First-principles data

Crystal & Space group & Functional & Heat of formation [eV atom⁻¹] \\
\hline
KFePO4 & I-4 & r²SCAN+rVV10 & -2.2 \\